We ran PBEsol on HSE06 geometries on a nearest-neighbor N_O–N_O pair in bixbyite yttrium(III) oxide (charge +3, spin 1/2, about C1 symmetry, nucleus: Y with 5 O at 2.13 to 2.29 Å and 1 N at 2.58 Å, 2.58 Å from the atom with the most spin) (remark: the isotropic part lacks core polarization) and found that its ⁸⁹Y isotropic hyperfine coupling constant is -10.2 MHz and its anisotropic ⁸⁹Y hyperfine parameter b (A∥ = a + 2b) is -1.57 MHz.